We ran PET-MAD-S 1.6+D3(BJ) (machine-learned potential) on Cd7S4Se3 (#160) and found that its shear modulus (Hill average) is 14.79 GPa, its Young's modulus (Hill average) is 40.84 GPa, its elastic constant C11 is 79.17 GPa, its elastic constant C12 is 50.26 GPa, its elastic constant C13 is 42.53 GPa and its elastic constant C33 is 86.33 GPa.
We ran r2SCAN on FePt2Ni (#156) and found that its density of states within about 0.2 eV of the Fermi level is 0.933 states/eV per atom, its mean Fermi velocity is 3.630 10⁵ m/s, its spin polarisation near the Fermi level is -59.27 % and its largest spin moment on one atom is 3.095 μB.
We ran HSE06@PBE on LaY2LuO6 (#156) (under uniaxial strain of +1.5% in the [0001] direction) and found that its calculated smallest direct gap is 6.021 eV.
When RuCoAl2 (#123) is calculated with PBEsol, the volume is 12.4 Å³/atom.